First-principles data

formula & space group & case & method & remark & work function [eV] \\
\hline
HfZr3Sb2P2 & P3m1 & (11-20) surface, 9.5 Å film & DFT-r2SCAN & - & 4.10 \\
RuCoSi2 & P21 & (100) surface, 9.1 Å film & DFT-PBEsol & - & 4.50 \\
Y3PBi2 & P-3m1 & (10-10) surface, 3.6 Å film & DFT-PBEsol & doubtful & 3.98 \\
HfPd2Sn & - & (110)-oriented slab, thickness t ≈ 9 Å & DFT-PBEsol & - & 4.28 \\
Mg3AuAg2 & - & (101)-oriented slab, parent-cubic {310} orientation, thickness of about 9 Å, with replacement of the outermost silver by copper & DFT-r2SCAN & - & 3.65 \\
RhBi2 & P21/c & (001) surface, 9.3 Å film & DFT-PBEsol & - & 4.34 \\
BaMg & - & (101) film, about 12 Å thick & DFT-r2SCAN & - & 2.40 \\
ZrCoBC (100) & P4/nmm, tetragonal & t_film = 8.4 Å & DFT-r2SCAN & - & 4.32 \\
Zr6N2O & Pnnm & (001) surface, 14.6 Å film & DFT-PBEsol & - & 3.08 \\
HfWO4 & - & (100)-oriented slab, t_film ≈ 10 Å, surface ∥ parent {110}_tet, Se replacing the outermost O & MGGAC & - & 5.53 \\
Pd6Ag2B (111) & Fm-3m, cubic & t_film = 4.6 Å & DFT-r2SCAN & - & 4.90 \\
Hf6Zn7 (10-11) & R-3m, rhombohedral & t_film = 8.8 Å & DFT-r2SCAN & - & 3.69 \\
TiCoNi4Al4 & Cm & (010) surface, 6.1 Å film & r2SCAN+rVV10 & - & 4.80 \\
WMn2Ga & Fm-3m & (110) surface, 4.1 Å film & mBEEF & doubtful & 4.92 \\
TiPSe & Immm & (100) surface, 10.0 Å film & DFT-HSE06 & - & 4.92 \\
MoSi2-type Au2Al (100) & I4/mmm, tetragonal & t_film = 6.7 Å & DFT-r2SCAN & - & 4.42 \\
CaMnRuSi2 (100) & I-4m2, tetragonal & t_film = 6.0 Å & BEEF-vdW & - & 4.24 \\
RuCo4Al5 (110) & P4/mmm, tetragonal & t_film = 8.1 Å & r2SCAN+rVV10 & - & 4.93 \\
Zr6ZnSb2 & P-62m & (10-10) surface, 19.8 Å film & DFT-PBEsol & - & 3.76 \\
Mg3ZrPt2 (110) & Pmc2_1, orthorhombic & t_film = 3.7 Å & r2SCAN+SOC & - & 3.85 \\
TaPt8 & I4/mmm & (110) surface, 17.7 Å film & BEEF-vdW & - & 5.54 \\
Ti6CSb2 (101) & Fm-3m, cubic & t_film = 14.3 Å & DFT-PBEsol & - & 4.04 \\
cobalt monoboride (110) & Pnma, orthorhombic & t_film = 7.8 Å & DFT-r2SCAN & - & 5.17 \\
TaMn5Al4 & P4/mmm & (101) surface, 11.7 Å film & DFT-PBEsol & - & 3.93 \\